With r2SCAN, we obtain for Cs2PuBr5Cl in Cm (remark: doubtful: it includes the strain energy of another functional's geometry) a mixing energy relative to Cs2PuCl6 and Cs2PuBr6 in the P-3m1 structure of 1.837 meV/atom.
With HSE06+SOC, we obtain for Cs2PuBrCl5 in Cm (remark: doubtful: it includes the strain energy of another functional's geometry) a mixing energy relative to Cs2PuCl6 and Cs2PuBr6 in the P-3m1 structure of 1.892 meV/atom.